At the DFT (PBE) level, ReMnB [Pnma] shows a shear modulus of 165 GPa and a Young's modulus of 421 GPa. According to DFT (r2SCAN), Os$_{3}$FeY$_{2}$ [R$\bar{3}$m] has a volume of 17.6 Å³/atom. At the DFT (r2SCAN) level, Fe$_{3}$Hf$_{2}$P [P6$_{3}$/mmc] shows a net moment of 0.00 μB/atom. At the DFT (r2SCAN) level, Rh$_{3}$Gd$_{2}$Si$_{5}$ [Ibam] shows a volume of 16.5 Å³/atom. At the DFT (r2SCAN) level, CoNaSi$_{2}$O$_{6}$ [C2/c] shows a density of 3.91 g/cm³, an energy above competing phases of 37 meV/atom and a cohesive energy of 5.65 eV/atom. At the DFT (r2SCAN) level, TaVW2 [Immm] shows a net moment of 0.00 μB/atom. According to DFT (r2SCAN), CdLuKF$_{6}$ [P$\bar{6}$] has a net moment of 0.00 μB/atom. At the DD-RSH-CAM with spin-orbit coupling level, tetragonal InTlTe$_{2}$ shows a theoretical excess of the least direct gap over the band gap by DD-RSH-CAM of 0.02 eV. According to r2SCAN+rVV10, CuAgS [Cmcm] has an energy of formation of -0.16 eV/atom. According to DFT (r2SCAN), TlSr2CoO5 [P4/mmm] has a density of 7.09 g/cm³, a cohesive energy of 4.70 eV/atom and a states at Fermi level of 0.19 per eV per atom. According to r2SCAN+U, FeNaCs$_{2}$F$_{6}$ [P$\bar{3}$m1] (remark: the magnetic order is undecided) has a net moment of 0.50 μB/atom. At the r2SCAN+D4 level, (SF2)(SO2F2) [Cmm2] shows a volume of 15.9 Å³/atom. At the DFT (r2SCAN) level, AuPdMn [P4/nmm] shows a density of 12.44 g/cm³, a cohesive energy of 3.93 eV/atom and a states at Fermi level of 0.302 per eV per atom. According to DFT (r2SCAN), PrFe2P2 [I4/mmm] (remark: 4f levels left out) has a theoretical band gap of 0.00 eV. According to DFT (r2SCAN), Ac2CuO4 [I4/mmm] has an energy of formation of -2.79 eV/atom. At the DFT (PBE) level, Pt$_{2}$RbO$_{3}$ [R$\bar{3}$m] shows an energy of formation of -0.73 eV/atom.